Computed values

## SiF4 adsorbed on α-cristobalite SiO2(101) with 2.4 OSiMe3 and 2.4 OH per nm², coverage 0.61 per nm², intact
r²SCAN+rVV10 results
remark: one of several forms of this termination; at best metastable, as a reacted form is lower in r2SCAN+rVV10
shortest hydrogen bond donated by surface O-H groups, H···F distance: 2.13 Å
largest change in d(Si–F) from the free to the adsorbed molecule: 0.006 Å

## 2,2,6,6-tetramethyl-3,5-heptanedione (enol) adsorbed on 4H-SiC(0001), with one OH on each top Si atom, adsorbed as the whole molecule, 0.56 per square nanometre
r²SCAN+rVV10 results
remark: an idealized termination
O-H(surf)···O hydrogen bond length (shortest, H···O): 1.97 Å

## SiMe3(OH) adsorbed on hydroxylated α-Al2O3(0001), with 15.3 bridging OH per nm², adsorbed as the whole molecule, 0.73 per square nanometre
r²SCAN+rVV10 results
H-bond distance (shortest), adsorbate O-H donor, H···O acceptor: 1.58 Å
largest change in d(O–H) from the free to the adsorbed molecule: 0.047 Å

## benzotriazole adsorbed on amorphous Si3N4 with 4.3 NH2 and 4.3 NH per nm², adsorbed as the whole molecule, 0.86 per square nanometre
r²SCAN+rVV10 results
remark: one small patch, and a learned potential made the glass; the surface is metastable, as it has a lower form
H-bond distance (shortest), adsorbate N-H donor, H···N acceptor: 1.78 Å
largest change in d(N–H) from the free to the adsorbed molecule: 0.045 Å
maximum adsorption-induced N–N bond length change: -0.014 Å

## MeOH adsorbed on bare α-MoO3(010), coverage 0.77 per nm², intact
r²SCAN+rVV10 results
H-bond distance (shortest), adsorbate O-H donor, H···O acceptor: 2.18 Å
largest change in d(C–O) from the free to the adsorbed molecule: 0.008 Å
largest change in d(C–H) from the free to the adsorbed molecule: -0.002 Å
largest change in d(O–H) from the free to the adsorbed molecule: 0.002 Å

## PCl3 adsorbed on silicon (100)-(2×1) with one OH and one H on every dimer, the OH groups lined up on the same side of the row, adsorbed as the whole molecule, 0.85 per square nanometre
r²SCAN+rVV10 results
remark: at best metastable, as a reacted form is lower in r2SCAN+rVV10
shortest hydrogen bond donated by surface O-H groups, H···Cl distance: 2.42 Å
largest change in d(P–Cl) from the free to the adsorbed molecule: 0.027 Å

## acetic acid adsorbed on GaN(0001), with OH on three in four of the top Ga atoms and H2O on the rest, adsorbed as the whole molecule, 0.95 per square nanometre
r²SCAN+rVV10 results
remark: the slab has an unscreened polarization field; the surface is metastable, as it has a lower form
H-bond distance (shortest), adsorbate O-H donor, H···O acceptor: 1.50 Å
largest change in d(O–H) from the free to the adsorbed molecule: 0.058 Å
largest change in d(C–O) from the free to the adsorbed molecule: -0.027 Å
largest change in d(C–H) from the free to the adsorbed molecule: 0.007 Å

## F2 adsorbed on the hydroxylated anatase TiO2 (001) surface (4.7 terminal OH nm⁻²), adsorbed as the whole molecule, 0.78 per square nanometre
r²SCAN+rVV10 results
remark: the real surface's reconstruction is left out; at best metastable, as a reacted form is lower in r2SCAN+rVV10
shortest hydrogen bond donated by surface O-H groups, H···F distance: 1.92 Å
maximum adsorption-induced F–F bond length change: 0.082 Å

## atomic Cl on the (10-10) surface of AlN whose topmost Al and N atoms each carry one NH2 and one H, respectively, 1.08 adsorbates per nm²
r²SCAN+rVV10 results
shortest hydrogen bond donated by surface N-H groups, H···Cl distance: 2.18 Å

## N2H4 on TiN(111) with surface NH groups at full coverage in the next nitrogen lattice positions, adsorbed as the whole molecule, 1.08 per square nanometre
r²SCAN+rVV10 results
remark: an idealized termination
N-H(surf)···N hydrogen bond length (shortest, H···N): 2.14 Å
largest change in d(N–H) from the free to the adsorbed molecule: 0.007 Å
maximum adsorption-induced N–N bond length change: 0.001 Å

## SiMe3(NHSiMe3) adsorbed on hydroxylated wurtzite ZnO(10-10), with 3.0 terminal OH, 3.0 bridging OH and 3.0 H2O per nm², adsorbed as the whole molecule, 0.75 per square nanometre
r²SCAN+rVV10 results
shortest hydrogen bond donated by surface O-H groups, H···N distance: 1.90 Å
largest change in d(Si–N) from the free to the adsorbed molecule: 0.013 Å
largest change in d(N–H) from the free to the adsorbed molecule: 0.011 Å

## SiMe3(NMe2) adsorbed on amorphous InGaZnO4 with 6.9 OH per nm², adsorbed as the whole molecule, 0.86 per square nanometre
r²SCAN+rVV10 results
remark: one small patch, and a learned potential made the glass; the surface is metastable, as it has a lower form
shortest hydrogen bond donated by surface O-H groups, H···N distance: 1.64 Å
largest change in d(Si–N) from the free to the adsorbed molecule: 0.041 Å
largest change in d(C–N) from the free to the adsorbed molecule: 0.019 Å
largest change in d(Si–C) from the free to the adsorbed molecule: -0.012 Å

## NH3 adsorbed on germanium (100)-(2×1) with one OH and one H on every dimer, the OH groups lined up on the same side of the row, adsorbed as the whole molecule, 0.78 per square nanometre
r²SCAN+rVV10 results
shortest hydrogen bond donated by surface O-H groups, H···N distance: 1.73 Å
largest change in d(N–H) from the free to the adsorbed molecule: 0.008 Å

## Hf(MeCp)2Me(OMe) adsorbed on amorphous Si2N2O with 1.7 NH2, 3.4 OH and 3.4 NH per nm², adsorbed as the whole molecule, 0.85 per square nanometre
r²SCAN+rVV10 results
remark: one small patch, and a learned potential made the glass; the surface is metastable, as it has a lower form
shortest hydrogen bond donated by surface N-H groups, H···O distance: 1.95 Å
largest change in d(Hf–C) from the free to the adsorbed molecule: -0.026 Å
largest change in d(Hf–O) from the free to the adsorbed molecule: 0.018 Å
largest change in d(C–O) from the free to the adsorbed molecule: 0.011 Å

## HCl adsorbed on GaAs(100)-(2×2), ending in As-S pairs, adsorbed as the whole molecule, 0.78 per square nanometre
r²SCAN+rVV10 results
shortest donor-H-to-acceptor distance in Cl-H···S hydrogen bonds from the adsorbate: 2.20 Å
largest change in d(Cl–H) from the free to the adsorbed molecule: 0.035 Å